Computed values

With PBEsol, we obtain for a neutral O interstitial in Hf3TiO8 (I-42m) (24-atom cell) a maximum host-atom displacement Δr_max of 0.796 Å. Calculations on MnCuZn2 (No. 123) with SevenNet-l3i5 (machine-learned potential) yield an elastic constant C44 of 43.50 GPa, a ν_H of 0.362, a polycrystalline longitudinal sound velocity of 4.372 km s⁻¹, a S-wave velocity of the polycrystalline material of 2.034 km s⁻¹ and a Debye temperature from elastic constants of 288.4 K. With HSE06@PBE, we obtain for Al2PAs (No. 160) (+1.2% biaxial strain in the (0001) plane ({111} of the parent cubic lattice)) a computed widest DOS gap near the Fermi level E_F of 2.149 eV and a computed occupied-unoccupied gap of 2.149 eV. Calculations on a neutral Nb vacancy in a sheet of NbS2 (36-atom cell, Nb-rich) with PBE yield a ΔE_f of 3.87 eV. Calculations on PtTe2 (P-3m1) with r2SCAN yield a DOS near E_F (about ±0.4 eV) of 0.358 states/eV per atom. Calculations on Fe substituting for Ni in C16 Zr2Ni (I4/mcm) (1 in 8) with PBEsol (remark: doubtful: it includes the strain energy of another functional's geometry) yield a substitution energy E_sub of 0.62 eV. Calculations on the GaAl2P2As (010) surface (No. 44) (7.8-Å-thick slab) with HSE06@PBE yield a computed direct band gap of 2.455 eV. With PBEsol, we obtain for TaNbN2 (No. 44) a V/N of 10.6 A^3/atom.